Computed values

[r2SCAN] Zr2InN (space group P63/mmc): permittivity at 633 nm (ε1) = 5.3, permittivity at 633 nm (ε2) = 23
[r2SCAN] intermetallic FeCo2 (space group P-3m1): permittivity at 633 nm (ε1) = -2.7, permittivity at 633 nm (ε2) = 17
[r2SCAN] intermetallic Fe3Rh4 (space group I4/mmm): permittivity at 633 nm (ε1) = -8.3, permittivity at 633 nm (ε2) = 27
[r2SCAN] intermetallic Y6MgZn5 (space group Immm): permittivity at 633 nm (ε1) = 1.3, permittivity at 633 nm (ε2) = 18
[r2SCAN] intermetallic Pd2AuZn (space group Fm-3m): permittivity at 633 nm (ε1) = -6.4, permittivity at 633 nm (ε2) = 17
[r2SCAN] intermetallic BaPt2Ga2 (space group P4/nmm): permittivity at 633 nm (ε1) = -10, permittivity at 633 nm (ε2) = 15
[r2SCAN] Sn4SbAs5 (space group I4/mmm): permittivity at 633 nm (ε1) = -29, permittivity at 633 nm (ε2) = 43
[r2SCAN] intermetallic W2PdPt3 (space group Pmm2): permittivity at 633 nm (ε1) = 8.0, permittivity at 633 nm (ε2) = 27
[r2SCAN] barium cobalt silicide BaCoSi2 (space group R-3m): permittivity at 633 nm (ε1) = -0.80, permittivity at 633 nm (ε2) = 8.5
[r2SCAN] intermetallic DyCuIn (space group P-62m): permittivity at 633 nm (ε1) = 0.24, permittivity at 633 nm (ε2) = 16
[r2SCAN] intermetallic Sr2Rh2Cu3 (space group C2/m): permittivity at 633 nm (ε1) = -4.1, permittivity at 633 nm (ε2) = 14
[r2SCAN] intermetallic TaWIr2 (space group Pmma): permittivity at 633 nm (ε1) = 8.7, permittivity at 633 nm (ε2) = 21
[r2SCAN] Zr2TaC3 (space group I4/mmm): permittivity at 633 nm (ε1) = 7.2, permittivity at 633 nm (ε2) = 7.9
[r2SCAN] intermetallic ScMg3Ag (space group C2/m): permittivity at 633 nm (ε1) = -7.2, permittivity at 633 nm (ε2) = 17
[r2SCAN] intermetallic Zn8GaAl2 (space group C2/m): permittivity at 633 nm (ε1) = -28, permittivity at 633 nm (ε2) = 10
[r2SCAN] La4AuGeN (space group Cmcm): permittivity at 633 nm (ε1) = 1.1, permittivity at 633 nm (ε2) = 15
[r2SCAN] B20 PtAl (space group P213): permittivity at 633 nm (ε1) = 2.5, permittivity at 633 nm (ε2) = 18
[r2SCAN] titanium tin phosphide Ti5Sn3P (space group P63/mcm): permittivity at 633 nm (ε1) = -0.68, permittivity at 633 nm (ε2) = 18
[r2SCAN] hafnium carbide Hf8C5 (space group R-3m): permittivity at 633 nm (ε1) = 4.6, permittivity at 633 nm (ε2) = 13
[r2SCAN] hafnium palladium antimonide Hf2PdSb3 (space group P-4m2): permittivity at 633 nm (ε1) = -2.8, permittivity at 633 nm (ε2) = 19
[r2SCAN] intermetallic Sc6PtAl5 (space group Cmmm): permittivity at 633 nm (ε1) = -1.4, permittivity at 633 nm (ε2) = 22
[r2SCAN] intermetallic Hf6Ru5Ir (space group Immm): permittivity at 633 nm (ε1) = 4.5, permittivity at 633 nm (ε2) = 21
[r2SCAN] ZrTaSi2As2 (space group P4mm): permittivity at 633 nm (ε1) = 15, permittivity at 633 nm (ε2) = 13
[r2SCAN] yttrium copper tin silicide Y2Cu2SnSi (space group P-6m2): permittivity at 633 nm (ε1) = -6.3, permittivity at 633 nm (ε2) = 12